Computed values

Q: What does r2SCAN give for SrAu3Ga2 in C2/m?
A: The ρ × λ (worst axis) is 32.3 ×10⁻¹⁶ Ω m².

Task: estimate the r2SCAN result for Sc5Zr5Sn6 in Amm2.
Answer: ρ × λ (worst axis) 49.4 ×10⁻¹⁶ Ω m²

Q: What does r2SCAN+rVV10 give for Ba2CaAu3Bi4 in P-4m2?
A: The ρ × λ (worst axis) is 250 ×10⁻¹⁶ Ω m².

Task: estimate the r2SCAN result for Ce2TcNi3Si4 in P-4m2.
Answer: ρ × λ (worst axis) 51.1 ×10⁻¹⁶ Ω m² and degree of transport spin polarisation -25 %

Task: estimate the r2SCAN result for CuMnS4 in P2_1/c.
Answer: ρ × λ (worst axis) 26.8 ×10⁻¹⁶ Ω m² and degree of transport spin polarisation 78 %

Task: estimate the r2SCAN result for Ca2Ga in Pnma.
Answer: ρ × λ (worst axis) 60.3 ×10⁻¹⁶ Ω m²

Q: What does r2SCAN give for Zn5Ga7 in C2/m?
A: The ρ × λ (worst axis) is 10.4 ×10⁻¹⁶ Ω m².

Q: What does r2SCAN give for Ca2MgSbO6 in P21/c?
A: The ρ × λ (worst axis) is 106 ×10⁻¹⁶ Ω m² and the degree of transport spin polarisation is -100 %.

Q: What does r2SCAN give for Y3Pt4Ga2 in C2/m?
A: The ρ × λ (worst axis) is 25.8 ×10⁻¹⁶ Ω m².

Task: estimate the r2SCAN result for LaNbGe in I4/mmm.
Answer: ρ × λ (worst axis) 64.1 ×10⁻¹⁶ Ω m²

Q: What does r2SCAN give for CaRu2As2 in I4/mmm?
A: The ρ × λ (worst axis) is 25.4 ×10⁻¹⁶ Ω m².

Q: What does r2SCAN give for La2MgPd3Ge4 in P-4m2?
A: The ρ × λ (worst axis) is 29.0 ×10⁻¹⁶ Ω m².

Q: What does r2SCAN give for CeRhGe3 in I4mm?
A: The ρ × λ (worst axis) is 30.4 ×10⁻¹⁶ Ω m².

Task: estimate the r2SCAN result for Ni6Cu5In in P2/m.
Answer: ρ × λ (worst axis) 13.0 ×10⁻¹⁶ Ω m²

Task: estimate the r2SCAN result for La3Zn3Al2 in Cmcm.
Answer: ρ × λ (worst axis) 31.5 ×10⁻¹⁶ Ω m²

Task: estimate the r2SCAN result for La2Rh3SnGe4 in P-4m2.
Answer: ρ × λ (worst axis) 75.4 ×10⁻¹⁶ Ω m²

Q: What does r2SCAN give for SrCa2Ag2 in I4/mmm?
A: The ρ × λ (worst axis) is 21.0 ×10⁻¹⁶ Ω m².

Task: estimate the r2SCAN result for Mg2ZrAu3 in P4/mmm.
Answer: ρ × λ (worst axis) 27.6 ×10⁻¹⁶ Ω m²

Q: What does r2SCAN give for Y4Ag3In2 in C2/m?
A: The ρ × λ (worst axis) is 33.3 ×10⁻¹⁶ Ω m².

Q: What does r2SCAN give for Rh6Zn5Ge in Cmmm?
A: The ρ × λ (worst axis) is 11.4 ×10⁻¹⁶ Ω m².

Task: estimate the r2SCAN result for NbPd2Au in Pmmn.
Answer: ρ × λ (worst axis) 27.7 ×10⁻¹⁶ Ω m²

Q: What does r2SCAN give for Ti2RuB2 in P4/mbm?
A: The ρ × λ (worst axis) is 46.8 ×10⁻¹⁶ Ω m².

Task: estimate the r2SCAN result for Ca2Ni3ZnAs4 in P-4m2.
Answer: ρ × λ (worst axis) 40.8 ×10⁻¹⁶ Ω m²

Task: estimate the r2SCAN result for Y8IrZn2 in C2/m.
Answer: ρ × λ (worst axis) 42.5 ×10⁻¹⁶ Ω m² and degree of transport spin polarisation 12 %